ordered Ba0.5Sr0.5LaSe2 (P2/m) was studied in r2SCAN+rVV10, where its mean Bader basin volume V_Bader of Ba equals 27.1 Å3, its mean Bader basin volume V_Bader of Sr equals 20.0 Å3, its mean Bader basin volume V_Bader of La equals 23.8 Å3 and its mean Bader basin volume V_Bader of Se equals 36.8 Å3.